Calculated properties

SrCuBS₄ (space group I-4) was studied in HSE, where its computed direct gap Eg^dir equals 1.01 eV. Within r²SCAN+U, ZrW₃O₈ (space group P3m1) is found to have a computed direct gap Eg^dir of 1.77 eV. Within HSE, Be₂SiC₂ (space group P-4m2) is found to have a computed direct gap Eg^dir of 1.79 eV. Within HSE, CdZnHf₂N₄ (space group R3m) is found to have a computed direct gap Eg^dir of 2.83 eV. beta-PtO₂ (space group Pnnm) was studied in HSE, where its computed direct gap Eg^dir equals 2.19 eV. Within HSE, ZnS (space group P42/mnm) is found to have a computed direct gap Eg^dir of 3.52 eV. When ZnS (sphalerite, F-43m) is measured, the band gap is 3.54 eV (298 K). tetragonal SiS2 (space group I-42d) was studied in HSE06+D3, where its computed direct gap Eg^dir equals 3.94 eV and its density equals 2.45 g/cm3. Measurements on SiS2 (orthorhombic, Ibam) find a density of 2.02 g/cm³. Within HSE, HgIn2Te4 (space group P-42c) is found to have a computed direct gap Eg^dir of 1.42 eV. Measurements on HgIn2Te4 (phase not stated) find a smallest direct gap of 0.94 eV.